Q: What does DFT-r2SCAN give for SnBa<sub>2</sub>Ge [Amm2] (remark: doubtful)?
A: The ρ(300 K) is 71.1 μΩ·cm.

Q: What does DFT-r2SCAN give for LaAgZnAl2 [Imm2]?
A: The ρ(300 K) is 19.6 μΩ·cm.

Task: estimate the DFT-r2SCAN result for Nb<sub>3</sub>B<sub>2</sub> [P4/mbm].
Answer: ρ(300 K) 8.9 μΩ·cm
In experiments on it, the resistivity is 45 μΩ cm (300 K).

Q: What does DFT-r2SCAN give for Cd<sub>2</sub>La [P6/mmm]?
A: The ρ(300 K) is 54.7 μΩ·cm.